TiAuAl [P63/mmc, no. 194]
functional: r²SCAN
plasma frequency ωp: 2.82 eV
Fermi-surface rms average of vF: 3.02 ×10⁵ m/s
ρλ: 20.5 ×10⁻¹⁶ Ω m²
smallest principal plasma frequency: 2.21 eV
maximum plasma frequency: 3.76 eV
product of resistivity and electron mean free path along the most favourable axis: 12.3 ×10⁻¹⁶ Ω m²

Tl-2212 (Tl2Ba2CaCu2O8)
functional: r2SCAN+U
plasma frequency ωp: 1.00 eV
Fermi-surface rms average of vF: 2.74 ×10⁵ m/s
ρλ: 144 ×10⁻¹⁶ Ω m²
smallest principal plasma frequency: 0.11 eV
maximum plasma frequency: 1.23 eV
product of resistivity and electron mean free path along the most favourable axis: 96.6 ×10⁻¹⁶ Ω m²

Mg4AgSn [C2/c]
functional: r²SCAN
plasma frequency ωp: 4.55 eV
Fermi-surface rms average of vF: 7.18 ×10⁵ m/s
ρλ: 18.5 ×10⁻¹⁶ Ω m²
smallest principal plasma frequency: 3.80 eV
maximum plasma frequency: 5.26 eV
product of resistivity and electron mean free path along the most favourable axis: 14.7 ×10⁻¹⁶ Ω m²

Y3Ni5Si [Imma, no. 74]
functional: r²SCAN
plasma frequency ωp: 2.76 eV
Fermi-surface rms average of vF: 2.83 ×10⁵ m/s
ρλ: 19.8 ×10⁻¹⁶ Ω m²
smallest principal plasma frequency: 2.27 eV
maximum plasma frequency: 3.48 eV
product of resistivity and electron mean free path along the most favourable axis: 12.9 ×10⁻¹⁶ Ω m²